Simulation summary

- α-cristobalite SiO2(101) surface with 4.9 single silanol groups per nm², band of the antisymmetric C-H stretch of CH2 bonded to two C (2 modes per cell) at the reacting site after the step O-H* + SiMe3(NC4H8) → O-SiMe2(NC4H8)* + CH4, cell area 1.6 nm²: r²SCAN+rVV10 (remark: the product may have lower forms) mean bond distance of the stretching bonds 1.091 Å, bond-projected interatomic force constant in Cartesian coordinates 30.2 eV/Å²